{"formula": "Mo(NMe2)4 adsorbed on α-cristobalite SiO2(101) with 2.4 OSiMe3 and 2.4 OH per nm²", "case": "coverage 0.61 per nm², intact", "xc": "ωB97M-V//r2SCAN+rVV10", "remark": "not checked against measurements; one of several forms of this termination", "adsorption energy (negative if bound) [eV]": -0.71}